DFT results

AuSCl (P-1); optB86b-vdW; E_form: -0.28 eV per atom
LiTaTe2 (P63/mmc); PET-OMat-S (machine-learned potential); elastic stiffness coefficient c44: 41.02 GPa; VRH Poisson's ratio: 0.207; longitudinal sound speed in the polycrystalline material: 3.489 km s⁻¹; S-wave velocity of the polycrystalline material: 2.122 km s⁻¹; θD from elastic constants: 245.8 K
monoclinic In2PbGeTe2 (Cm); LDA; volume per atom: 33.1 Å3/atom
rhombohedral Gd3MoO6 (R-3); PET-OMat-S (machine-learned potential); frequency of the lowest Γ-point optical mode (negative values denote imaginary frequencies): 85.86 cm^-1